First-principles data

tetragonal Sn₂BiNbO₆ (space group P4/mmm, no. 123) was studied in GGA-PBE (remark: without LO-TO splitting), where its top zone-centre optical mode equals 680 cm⁻¹. rhombohedral KNaBr₃ (space group R3̄c, no. 167) was studied in PET-OMat-S (machine-learned potential) (remark: without LO-TO splitting), where its top zone-centre optical mode equals 180 cm⁻¹. Within MACE-MPA-0 (machine-learned potential), cubic Y₃ScNi₄Sb₄ (space group P4̄3m, no. 215) (remark: without LO-TO splitting) is found to have a top zone-centre optical mode of 209 cm⁻¹. Within PBE+D3(BJ), rhombohedral MoSeTe (space group R3m, no. 160) (shear strain of +1.5% between the [11̄00] and [0001] directions) (remark: without LO-TO splitting) is found to have a top zone-centre optical mode of 318 cm⁻¹.